First-principles data

Q: What does HISS give for a (110) film of YSc2Ni3 (about 9 Å thick)?
A: The electronic density of states near the Fermi level (within about 0.2 eV) is 0.434 states/eV per atom.

Q: What does PET-OMAD-S (machine-learned potential) give for the neutral V_Ca defect (14-fold site) in Ca₅InSi₂ (Fmmm) (32-atom cell, from the pure elements)?
A: The energy of formation is 1.86 eV.

Task: estimate the MACE-MPA-0 (machine-learned potential) result for CoPt (P3̄m1).
Answer: elastic constant C44 20.78 GPa, νH 0.384, vL (polycrystal) 4.393 km/s, transverse sound velocity vt of the polycrystalline aggregate 1.904 km/s and θD from the mean sound velocity 267.1 K

Q: What does r2SCAN+D4 give for Cd substituting for Cu in CsK4CuO2Se (P4/mmm) (1 in 4)?
A: The net spin magnetic moment per cell is 1 μ_B and the maximum local spin moment is 0.095 μ_B.

Task: estimate the HSE06 result for K₂PdH₆ (Fm3̄m).
Answer: vL (polycrystal) 3.501 km/s, transverse sound velocity vt of the polycrystalline aggregate 1.992 km/s and θD from the mean sound velocity 265.7 K

Q: What does HSE06 give for the Au_Ta defect in double perovskite strontium aluminum tantalate (1 in 4)?
A: The substitution energy is 12.98 eV.

Task: estimate the MS-B86bl result for a (001)-oriented surface of SZO (SrZrO₃) (C2/c) (11.1 Å film).
Answer: valence band maximum below the vacuum level 5.10 eV

Q: What does PET-MAD-S 1.6 (machine-learned potential) give for BaPtPdIn₂ (P4/nmm)?
A: The wavenumber of the lowest-lying optical phonon at the Brillouin zone centre (negative if imaginary) is 21.72 cm^-1.

Task: estimate the HSE06 result for a (100)-oriented ordered AgBS₀.₅Se₁.₅ surface (C2) (4.5 Å film).
Answer: calculated electronic band gap 1.94 eV

Task: estimate the r2SCAN result for a (110)-oriented Ni₂VP₃ surface (Pmc2₁) (9.0 Å film).
Answer: γ_surf 1.12 J/m²

Task: estimate the r2SCAN+D3(BJ) result for CuSO3 (C2/m).
Answer: maximum local spin moment 0.580 μ_B

Q: What does r2SCAN give for the Nb_Ta defect in barium metatantalate (BaTa₂O₆) (C2/m) (1 in 12) (remark: doubtful: the cell isn't fully relaxed)?
A: The substitution energy is 0.59 eV.